PBEsol on HSE06 geometries predicts that the $\mathrm{Ba_{Hf}}$–$\mathrm{V_{O}}$ complex in baddeleyite-type HfO$_2$ (charge +1, spin 1/2, on the O site with 3 Hf at a mean 2.08 Å, about C1 symmetry, nucleus: Hf with 7 O at 2.01 to 2.27 Å, 4.07 Å from the atom with the most spin) (remark: this charge is never the stable one; the isotropic part lacks core polarization) has a Hf-177 isotropic HFCC of 2.56 MHz and a ¹⁷⁷Hf anisotropic hyperfine parameter b (A∥ = a + 2b) of 1.22 MHz.